ordered Hf0.5Zr0.5O2, interstitial Cu (Cu_{i}) diffusion, ordered ferroelectric, 1+ charge state by HSE06 (remark: this method missed its lab check) -> migration energy along the [1 0 0] direction 1.11 eV
ZnS, interstitial Ru (Ru_{i}) diffusion, zinc-blende, neutral charge state, unpaired electrons: 2 by RPA+ on HSE06's orbitals (remark: this method missed its lab check) -> migration energy for three-dimensional diffusion 0.72 eV
SiC (space group F-43m), vacancy-mediated N diffusion on the C sublattice, 3C, 1+ charge state by r²SCAN -> migration barrier in all three dimensions 4.05 eV, energy at the top of the highest solute-atom jump 3.62 eV
Al2O3, interstitial Ni (Ni_{i}) diffusion, θ-phase, 2+ charge state, unpaired electrons: 2 by RPA+ on HSE06's orbitals (remark: this method missed its lab check) -> migration energy along the [0 1 0] direction 0.59 eV
HfO2, Ru migration by the interstitial mechanism, polar orthorhombic, charge +2 by CCSD(T) embedded in RPA+ (remark: this method missed its lab check) -> migration energy along the [0 0 1] direction 3.80 eV
GaAs, interstitial B (B_{i}) diffusion, zinc-blende, 1+ charge state by HSE06 -> migration energy for three-dimensional diffusion 0.79 eV
BaSc2(SeO3)4 (space group P-1), Ba migration by the vacancy mechanism, charge: 2, path: the easiest by r²SCAN on a learned potential's paths -> diffusion barrier 0.92 eV
GeO2 (space group P3_121), interstitial F (F_{i}) diffusion, α-quartz, 1- charge state by HSE06 -> migration energy along [0 0 1] 0.24 eV
YF3, O migration by the vacancy mechanism, orthorhombic, on F's site, paired with a vacancy of F, charge 0 by HSE06 (remark: this method missed its lab check) -> migration energy for three-dimensional diffusion 0.44 eV
BAs, interstitial Ta (Ta_{i}) diffusion, zinc-blende, neutral charge state, unpaired electrons: 1 by HSE06 (remark: this method missed its lab check) -> migration energy for three-dimensional diffusion 3.17 eV
ZnTe, Pd migration by the interstitial mechanism, zinc-blende, charge 0 by RPA+ on r²SCAN's orbitals (remark: this method missed its lab check) -> migration energy for three-dimensional diffusion 0.20 eV
AlAs (space group F-43m), interstitial Zn (Zn_{i}) diffusion, zinc-blende, neutral charge state by HSE06 -> migration barrier in all three dimensions 0.97 eV